compound  system  theory  remark  result
hydroxylated β-Ga2O3(010), with 5.8 terminal OH and 5.8 bridging OH per nm²  reaction O-H* + InEt3 → O-InEt2* + C2H6 (first ligand exchange), 1.37 nm² cell  ωB97M-V//r²SCAN+rVV10  r2SCAN+rVV10 missed its lab check on barriers  energy barrier measured from the adsorbed state 0.67 eV; ΔE_TS with reactants at infinite separation as reference -0.67 eV; reverse barrier from the adsorbed products 1.76 eV; E_a,overall incl. desorption (largest energy increase from any state to a later one) 0.67 eV
a-SiO2 slab with 4.1 surface OH per nm²  reaction O-H* + Hf(OiPr)4 → O-Hf(OiPr)3* + iPrOH (Hf(OiPr)4 = tetraisopropoxohafnium) at a full inhibitor layer of bis(dimethylamino)dimethylsilane (bound by SiMe2(NMe2)2 + H* → SiC4H12N* + C2H7N; 2.1 per nm²), less one molecule per cell,, cell footprint 1.45 nm²  rev-vdW-DF2//r²SCAN+rVV10  not checked against measurements; an unconfirmed saddle; crowded by its periodic images; one patch of a glass that a learned potential made; the reference layer relaxed to a lower form; the slab has a lower form  reaction barrier from the adsorbed state 0.33 eV
otherwise H-saturated Si(001)(2×1) containing rebonded SB steps  reaction SiH2Cl2(g) → SiHCl2* + H* (dissociative adsorption; SiHCl2 goes to the Ge atom and H to the Si atom) at two neighbouring rebonded atoms at a step's foot (bare Si and bare Ge), cell cross-section 4.73 nm² parallel to the surface  r²SCAN+rVV10  this method missed its lab check on barriers; no saddle was found; the barrier from the intact adsorbed state is unknown  E_a from the start of the path 0.00 eV
a-Si3N4 with 4.3 NH2/nm² and 4.3 NH/nm²  reaction N-H* + MoCl5 → N-MoCl4* + HCl at a full inhibitor layer of dichlorodimethylsilane (bound by SiMe2Cl2 + H* → SiC2H6Cl* + HCl; 2.6 per nm²), cell footprint 1.16 nm²  r²SCAN+rVV10  not checked against measurements; from a constrained structure, not a true saddle; its edge-sharing tetrahedra may be unusually reactive; its electronic state is in doubt; one patch of a glass that a learned potential made; the slab has a lower form  reaction barrier from the adsorbed state 0.80 eV
hydroxylated monoclinic-phase HfO2 (-111), OH site density 2.3 per nm² terminal plus 2.3 per nm² bridging  reaction O-H* + Hf(MeCp)2Me(OMe) → O-Hf(MeCp)2(OMe)* + CH4 (first ligand exchange), cell cross-section 1.31 nm² parallel to the surface  HSE06-D3(BJ)//r²SCAN+rVV10  r2SCAN+rVV10 missed its lab check on barriers; a higher saddle may lie on the way; other bonds change too  energy barrier measured from the adsorbed state 0.83 eV; ΔE_TS with reactants at infinite separation as reference -1.02 eV; reverse barrier from the adsorbed products 2.21 eV; E_a,overall incl. desorption (largest energy increase from any state to a later one) 0.83 eV
amorphous Ta2O5 with 4.7 OH per nm², carrying the product of O-H* + Ru(dmbd)(CO)3 → O-Ru(CO)3(dmbd·H)*  reaction Ru(CO)3(dmbd·H)* + H2 → RuH(CO)3* + dmbd·H2, cell footprint 1.27 nm²  ωB97M-V//r²SCAN+rVV10  not checked against measurements; a higher saddle may lie on the way; one patch of a glass that a learned potential made; the precursor's own reaction is doubtful; the slab has a lower form  reaction barrier from the adsorbed state 0.76 eV; ΔE‡ relative to the separated reactants 0.63 eV
pristine Co(0001)  reaction WCl5 → WCl4* + Cl*, cell footprint 0.84 nm²  rev-vdW-DF2//r²SCAN+rVV10  r2SCAN+rVV10 missed its lab check on barriers; its electronic state is in doubt  reaction barrier from the adsorbed state 0.13 eV
clean (001) surface of silicon with 2×1 periodicity  reaction AsH3(g) → AsH2* + H* (dissociative adsorption) at the two atoms of one dimer (bare Si and bare Si), cell cross-section 2.36 nm² parallel to the surface  RPBE//r²SCAN+rVV10  r2SCAN+rVV10 missed its lab check on barriers  energy barrier measured from the adsorbed state 0.53 eV; ΔE_TS with reactants at infinite separation as reference 0.10 eV; reverse reaction barrier 1.97 eV
otherwise H-terminated Si0.25Ge0.75(001)-(2×1)  reaction Ge2H6(g) → GeH3* + GeH3* (dissociative adsorption) at the two atoms of one dimer (bare Si and bare Si), cell cross-section 2.51 nm² parallel to the surface  r²SCAN+rVV10  this method missed its lab check on barriers; a lower path may exist; one random arrangement of the alloy  energy barrier measured from the adsorbed state 0.65 eV; ΔE_TS with reactants at infinite separation as reference 0.12 eV; E_a,overall (largest energy increase from any state to a later one) 0.65 eV
OH-terminated a-WO3 (4.1 OH/nm²) as a model for tungsten native oxide  reaction O-H* + Ru(C6H6)(chd) → O-Ru(chd)(C6H6·H)* (Ru(C6H6)(chd) = (benzene)(1,3-cyclohexadiene)ruthenium), cell footprint 1.46 nm²  rev-vdW-DF2//r²SCAN+rVV10  r2SCAN+rVV10 missed its lab check on barriers; a lower path may exist; one patch of a glass that a learned potential made  reaction barrier from the adsorbed state 1.05 eV; ΔE‡ relative to the separated reactants 0.19 eV
hydrogenated amorphous silicon carbonitride (SiCN:H) with 39% H (modelled as Si36N22C28H54)  reaction Si-N + NH3 → Si-NH2 + H-N of one molecule with one Si-N bond, at the bond with the lowest transition state found  r²SCAN on r²SCAN+rVV10 geometries  barely checked against measurements; the glass is a bond-switching model; probably about 0.2 eV too low, to judge by coupled cluster on molecules  E_act with respect to the molecule's most favorable state next to the bond 1.20 eV
pristine TiN(100)  reaction Ru(EtCp)2 → C14H17Ru* + H* (by C-H scission, on the surface's metal atoms; Ru(EtCp)2 = bis(ethylcyclopentadienyl)ruthenium) at a full inhibitor layer of trimethoxy(propyl)silane (bound by Si(nPr)(OMe)3 → SiC5H13O2* + CH3O*; 1.7 per nm²), cell footprint 1.78 nm²  r²SCAN+rVV10  not checked against measurements; from a constrained structure, not a true saddle; its electronic state is in doubt; other bonds change too  reaction barrier from the adsorbed state 2.15 eV
otherwise H-saturated Ge(110)  reaction AsH2C(CH3)3(g) → AsHC(CH3)3* + H* (dissociative adsorption) at two bonded surface atoms (bare Ge and bare Ge), cell cross-section 1.36 nm² parallel to the surface  RPBE//r²SCAN+rVV10  r2SCAN+rVV10 missed its lab check on barriers  energy barrier measured from the adsorbed state 0.67 eV; ΔE_TS with reactants at infinite separation as reference 0.64 eV; reverse reaction barrier 1.07 eV
a-Al2O3 slab with 7.2 surface OH per nm²  reaction Mo(C6H6)2 → Mo(C6H6)* + C6H6, cell footprint 1.11 nm²  HSE06-D3(BJ)//r²SCAN+rVV10  r2SCAN+rVV10 missed its lab check on barriers; a higher saddle may lie on the way; a lower path may exist; one patch of a glass that a learned potential made; the slab has a lower form  reaction barrier from the adsorbed state 1.85 eV
pristine Pt(111)  reaction Si(nPr)(OMe)3 → Si(nPr)(OMe)2* + OMe* (Si(nPr)(OMe)3 = trimethoxy(propyl)silane), cell footprint 1.07 nm²  optB88-vdW//r²SCAN+rVV10  r2SCAN+rVV10 missed its lab check on barriers; its electronic state is in doubt  reaction barrier from the adsorbed state 0.86 eV; ΔE‡ relative to the separated reactants -0.41 eV
H-precovered GaN(0001), reaction site excepted  reaction Al(CH3)3(g) + NH2* → NH(Al(CH3)2)* + CH4(g) (exchange with a surface group; the two bonds swap partners) at a surface Ga atom, θ_H = 0.75 ML, neighbouring Ga site occupied by H, cell area 1.05 nm²  r²SCAN+rVV10  not checked against measurements; other bonds change too; the surface rearranged as it relaxed  E_a from the start of the path 1.79 eV; ΔE_TS with reactants at infinite separation as reference -0.61 eV; reverse barrier from the adsorbed products 1.41 eV
monolayer MoS2, with one top S in 16 missing  etch step SF6(g) → F (on 3 Mo) + SF5 (near the surface, with no covalent bond to it), where the SF5 is held as an anion (SF6 breaking its S-F bond), computational cell spanning 1.40 nm² in the surface plane  r²SCAN+rVV10  not checked against measurements  activation energy E_a with respect to the adsorbed reactant state 0.91 eV; saddle-point energy relative to the separated-reactant asymptote 0.61 eV; activation energy of the reverse reaction 1.67 eV; overall activation barrier ΔE‡ (largest uphill difference between any state and a subsequent one) 0.91 eV
hydroxylated monoclinic ZrO2(-111), with 4.5 bridging OH per nm², carrying the product of O-H* + MoO2Cl2 → O-MoO2Cl* + HCl  reaction MoO2Cl* + H2 → (MoO2Cl·H2)* (with its H-H bond parted), cell footprint 1.33 nm²  ωB97M-V//r²SCAN+rVV10  not checked against measurements; the precursor's own reaction is doubtful  reaction barrier from the adsorbed state 1.89 eV; ΔE‡ relative to the separated reactants 1.68 eV
bare Ru(0001)  reaction BuSH → C4H9S* + H* (by C-H scission; BuSH = butanethiol), 1.01 nm² cell  optB88-vdW//r²SCAN+rVV10  r2SCAN+rVV10 missed its lab check on barriers  reaction barrier from the adsorbed state 0.61 eV; ΔE‡ relative to the separated reactants -1.10 eV
glassy Zn2SiO4  reaction Si-O + H2O → Si-OH + H-O of one molecule with one Si-O bond, for a representative 1.66 Å bond between the Si under attack (bound to 4 O) and the leaving-group O (bound to 2 Si and 1 Zn, at 120° and 121° to the bond)  r²SCAN+rVV10  barely checked against measurements; a learned potential made the glass; other bonds change too; probably about 0.2 eV too low, to judge by coupled cluster on molecules; the search is unsure in glasses with a metal; the highest of 2 saddles; includes the molecule's move from another atom, where it may react more easily  E_act with respect to the molecule's most favorable state next to the bond 1.58 eV
pristine W(110)  reaction Hf(MeCp)2Me(OMe) → Hf(MeCp)2(OMe)* + Me* (Hf(MeCp)2Me(OMe) = methoxo(methyl)bis(methylcyclopentadienyl)hafnium), cell footprint 1.13 nm²  RPBE//r²SCAN+rVV10  r2SCAN+rVV10 missed its lab check on barriers; a lower path may exist; crowded by its periodic images; the adsorbed molecule has a nearly broken bond; the saddle may be that of another motion  reaction barrier from the adsorbed state -0.03 eV
otherwise clean Ge(001)-2×1  reaction SiH2* → SiH* + H* (decomposition of an adsorbed fragment; the group's H moves to a surface Ge atom that is two bonds from its site) bridging the two atoms of one dimer (Ge and Sn), 2.56 nm² cell  HSE06-D3(BJ)//r²SCAN+rVV10  r2SCAN+rVV10 missed its lab check on barriers; the surface rearranged as it relaxed  E_a from the start of the path 1.26 eV; reverse reaction barrier 0.77 eV; E_a,overall (largest energy increase from any state to a later one) 1.30 eV
amorphous InGaZnO4 with an areal OH density of 6.9 groups/nm²  reaction O-H* + WF6 → O-WF5* + HF (first ligand exchange), cell cross-section 1.16 nm² parallel to the surface  HSE06-D3(BJ)//r²SCAN+rVV10  r2SCAN+rVV10 missed its lab check on barriers; a lower path may exist; one patch of a glass that a learned potential made; other bonds change too  energy barrier measured from the adsorbed state 0.33 eV; ΔE_TS with reactants at infinite separation as reference -1.39 eV; reverse barrier from the adsorbed products 0.47 eV; E_a,overall incl. desorption (largest energy increase from any state to a later one) 0.78 eV
bare (10-10)-oriented wurtzite ZnO surface  etch step HBr(g) → Br (on 1 Zn) + H (on 1 O) (HBr splitting its H-Br bond, starting over Zn and O), computational cell spanning 1.34 nm² in the surface plane  r²SCAN+rVV10  not checked against measurements; no saddle was found  reaction barrier relative to the initial structure of the pathway 0.00 eV
4H-SiC(000-1) covered by adsorbed hydrogen  reaction SiH2Cl2(g) + H* → SiH2Cl* + HCl(g) (exchange with a surface group; the two bonds swap partners) at a surface C atom, calculated in a cell of 0.98 square nanometers  r²SCAN+rVV10  not checked against measurements  reaction barrier with respect to the adsorbed initial state 2.53 eV; saddle-point energy relative to the reactant asymptote 2.24 eV; reverse barrier from the adsorbed products 2.00 eV; overall ΔE‡ including the desorption step (greatest rise from any state to any that follows it) 2.53 eV
bare MgO(100)  reaction SiMe3(NMe2) → SiMe3* + NMe2* (dissociative adsorption), 1.41 nm² cell  RPBE//r²SCAN+rVV10  r2SCAN+rVV10 missed its lab check on barriers; the saddle covers only part of the step  energy barrier measured from the adsorbed state 1.56 eV; ΔE_TS with reactants at infinite separation as reference 2.13 eV; ΔE‡_rev (referenced to an intermediate) -0.05 eV; E_a,overall (largest energy increase from any state to a later one) 2.18 eV
HfF4 (100) surface  ligand transfer F* + Hacac → acac* + HF, which hands acac to a top Hf atom (originally bonded to 6 F), simulation cell with a 1.52 nm² cross-section parallel to the surface  RPBE//r²SCAN+rVV10  r2SCAN+rVV10 missed its lab check on barriers  energy barrier from the adsorbed state 0.65 eV; saddle-point energy relative to the separated reactants 0.27 eV; reverse barrier from the adsorbed products 0.16 eV; E_a,overall (largest rise from any state to a later one, incl. desorption) 0.65 eV
glassy ZrSiO4  reaction Zr-O + H2O → Zr-OH + H-O of one molecule with one Zr-O bond, one typical bond, r = 2.12 Å, θ(Zr–O–Zr) = 109°/132° to it, nearest neighbors of attacked Zr: 7 O, of leaving O: 3 Zr  PBE0-D3(BJ) on r²SCAN+rVV10 geometries  barely checked against measurements; a learned potential made the glass; other bonds change too; probably about 0.2 eV too low, to judge by coupled cluster on molecules; the search is unsure in glasses with a metal; includes the molecule's move from another atom, where it may react more easily; the attacked bond doesn't fully break  E_act with respect to the molecule's most favorable state next to the bond 2.46 eV
otherwise H-covered diamond(001)-2×1  reaction H(g) + CH3* → CH2* + H2(g) (abstraction by a radical) at a surface C atom, H on an adjacent C, 1.01 nm² surface cell  ωB97M-V//r²SCAN+rVV10  r2SCAN+rVV10 missed its lab check on barriers  energy barrier measured from the adsorbed state 0.35 eV; ΔE_TS with reactants at infinite separation as reference 0.42 eV; reverse barrier from the adsorbed products 0.62 eV; E_a,overall incl. desorption (largest energy increase from any state to a later one) 0.42 eV
bare Mo(110)  reaction Mo(cht)(CO)3 → Mo(cht)(CO)2* + CO* (Mo(cht)(CO)3 = tricarbonyl(cycloheptatriene)molybdenum), 1.12 nm² cell  RPBE//r²SCAN+rVV10  r2SCAN+rVV10 missed its lab check on barriers; a higher saddle may lie on the way; the adsorbed molecule has a nearly broken bond  reaction barrier from the adsorbed state 0.28 eV
β-ZrF4(100) with one added ZrF4 unit  ligand transfer F* + HCl → Cl* + HF, which hands Cl to the added Zr atom (originally bonded to 6 F), simulation cell with a 1.54 nm² cross-section parallel to the surface  r²SCAN+rVV10  this method missed its lab check on barriers; the saddle may be that of another motion  energy barrier from the adsorbed state 0.22 eV; saddle-point energy relative to the separated reactants -0.36 eV; reverse barrier from the adsorbed products 0.44 eV; E_a,overall (largest rise from any state to a later one, incl. desorption) 1.18 eV
clean (001) surface of germanium with 2×1 periodicity  reaction SiH2Cl2(g) → SiHCl2* + H* (dissociative adsorption; SiHCl2 goes to the P atom and H to the Ge atom) at the two atoms of one dimer (bare Ge and bare P), cell cross-section 2.56 nm² parallel to the surface  rev-vdW-DF2//r²SCAN+rVV10  r2SCAN+rVV10 missed its lab check on barriers  energy barrier measured from the adsorbed state 0.44 eV; ΔE_TS with reactants at infinite separation as reference 0.00 eV; reverse reaction barrier 1.30 eV; E_a,overall (largest energy increase from any state to a later one) 0.44 eV